When an O atom (bonded to 3 Ga at 1.82 to 1.97 Å) in amorphous Ga2O3 (defect-free, quenched sample 1) is calculated with LAK on r²SCAN geometries (remark: such values missed their lab check; a learned potential made the glass), the ¹⁷O C_Q is 4.89 MHz.

When NiAl (Pm-3m, No. 221) (tensile axis ∥ [211], all other σ_ij = 0) is calculated with r2SCAN meta-GGA, the transverse strain ε_[01-1] under an applied tensile strain of 21.9% is -12.0 %, the transverse strain ε_[01-1] under an applied tensile strain of 22.5% is -12.4 %, the transverse strain ε_[01-1] under an applied tensile strain of 23.8% is -13.5 % and the transverse strain ε_[01-1] under an applied tensile strain of 25% is -14.8 %.

When subsurface N migration toward the (111) surface of Ir (10.3 N/nm² adlayer (6/cell), weakest-bound atom, 2.15–4.3 Å deep → subsurface ≤ 2.15 Å deep, most stable site of each range, rest on the surface) is calculated with RPBE + harmonic transition-state theory on rescaled rev-vdW-DF2 geometries and vibrations (remark: not checked against measurements), the decadic logarithm of the 200 °C rate coefficient in s⁻¹ is 0.4, the decadic logarithm of the 300 °C rate coefficient in s⁻¹ is 2.7 and the decadic logarithm of the 400 °C rate coefficient in s⁻¹ is 4.3.

We ran r²SCAN+rVV10 on one Ta atom on free-standing monolayer 1H-WSe2 with O in place of one Se of the upper face (remark: not checked against measurements; a trap on the path costs more to leave; from below, a trap on the path costs more to leave; the highest hop lies on one face, not in the crossing; assumes that the spin changes freely) and found that its permeation barrier through the sheet from the upper side, relative to the adsorption site where the atom lands is 2.30 eV and its penetration barrier from below, relative to the landing site is 0.05 eV.

We ran r2SCAN meta-GGA on the Σ13 (510)[001] symmetric tilt grain boundary in bcc Fe (remark: not checked against measurements; r2SCAN probably overstates its magnetism) and found that its work of separation W_sep to relaxed, clean crystal surfaces is 3.61 J m-2.

We ran r²SCAN+rVV10 on rev-vdW-DF2 geometries on an ordered monolayer of the phosphonic acid C12H11O3P (R-PO(OH)2 → RPO3H* + ½ H2, R = biphenyl-4-yl) on clean Cu(100) (remark: this kind of calculation missed its lab check; at one density or more, a proton has passed between the heads, so the equation gives their average form) and found that its surface density that minimises the energy per adsorbed molecule (3.94, 4.51 and 5.26 compared) is 3.94 molecules/nm².

When the Na + As system (two neutral atoms in free space) (lowest-energy electronic solution found, head-on encounter, energy as E_CM) is calculated with scalar-relativistic LDA (remark: not checked against measurements), the r_min(E = 1 eV) is 1.920 Å, the r_min(E = 3 eV) is 1.751 Å, the r_min(E = 10 eV) is 1.440 Å, the r_min(E = 30 eV) is 1.147 Å, the r_min(E = 100 eV) is 0.881 Å and the r_min(E = 300 eV) is 0.668 Å.

When Si solute at the Σ9 (114)[1-10] STGB in bcc Mo (solute coverage 1.19 atoms/nm²) is calculated with DFT (PBEsol) (remark: the same calculation in r2SCAN missed its lab check), the lowest segregation energy E_seg,min with respect to the most stable solute site in bulk Mo (negative if bound) is -1.20 eV.

We ran ωB97X-D3(BJ) on the gas-phase oxidative addition Ru(dmbd)(CO)2 + CH3CH2I → Ru(C2H5)(dmbd)I(CO)2 (dmbd: 2,3-dimethylbutadiene) and found that its C···I distance for the cleaved bond in the product is 3.28 Å, its Mayer bond order (MBO) of the cleaved C–I bond in the product is 0.00, its d(Ru–C) of the new bond in the product is 2.16 Å, its MBO of the newly formed Ru–C bond in the product is 0.90, its d(Ru–I) of the new bond in the product is 2.74 Å and its MBO of the newly formed Ru–I bond in the product is 0.78.

When the Rh_Al defect in α-Al2O3 (most favourable atomic arrangement for each defect charge) is calculated with r2SCAN meta-GGA (remark: not checked against measurements), the relaxation volume in charge state +1 with the Fermi level at the valence band maximum is 5.7 Å3 and the V_rel (q = +1, E_F = CBM) is 13.7 Å3.

When gaseous Ir(chd) (name: (1,3-cyclohexadiene)iridium) is calculated with ωB97M-V//ωB97X-D3(BJ), the energy change of the cation on relaxation from the neutral geometry is -0.20 eV and the anion energy change on optimisation from the neutral molecule's geometry is -0.18 eV.

We ran ωB97M(2)//PBE0-D3(BJ) on gaseous TaF5 (10 Pa diluted in 100 Pa N2) (remark: not checked against measurements) and found that its log10 of the equilibrium share of formula units existing as monomer at 100 °C is -2.1, its log10 of the equilibrium share of formula units existing as monomer at 200 °C is -0.1, its log10 of the equilibrium share of formula units existing as monomer at 300 °C is 0.0 and its log10 of the equilibrium share of formula units existing as monomer at 400 °C is 0.0.

We ran r2SCAN meta-GGA on La/Ta co-doped tetragonal ZrO2 (P42/nmc) with 3.12% La and 3.12% Ta on the cation sites (zero pressure, one Zr30LaTaO64 SQS) (remark: not checked against measurements) and found that its average high-frequency dielectric constant ε_∞ is 5.06.

When F at the coincidence interface of Rh(111) with two sheets of graphene (one solute atom per 0.81 nm², matched at 13:16 surface cells, rotated by 13.9°, graphene strained by -1.6% and -1.6%) is calculated with r²SCAN+rVV10 (remark: the same calculation in r2SCAN missed its lab check; an idealized interface, with no sites tried inside the graphene; the host has moments that may be an artifact), the ΔW_sep per solute atom (Rice-Wang), solute on the Rh fracture surface, negative for embrittlement is -0.63 eV and the solute-induced change in work of separation, with the solute on the Rh side after fracture is -0.12 J m-2.

We ran ωB97M-V//ωB97X-D3(BJ) on the gas-phase dissociative ionization e⁻ + Ge(SiCl3)Cl3 → Ge(SiCl3)Cl2 + Cl⁺ + 2 e⁻ (remark: not checked against measurements) and found that its thermochemical threshold at 0 K is 16.81 eV.

When the Si + Xe system (two neutral atoms in free space) (energetically lowest electronic state obtained) is calculated with scalar-relativistic r²SCAN, the energy spacing of the two most stable electronic configurations identified at an interatomic distance of 0.25 Å is 0.35 eV, the energy spacing of the two most stable electronic configurations identified at an interatomic distance of 0.3 Å is 0.14 eV, the energy spacing of the two most stable electronic configurations identified at an interatomic distance of 0.35 Å is 0.50 eV, the energy spacing of the two most stable electronic configurations identified at an interatomic distance of 0.4 Å is 0.61 eV, the energy spacing of the two most stable electronic configurations identified at an interatomic distance of 0.45 Å is 0.02 eV and the energy spacing of the two most stable electronic configurations identified at an interatomic distance of 0.5 Å is 0.98 eV.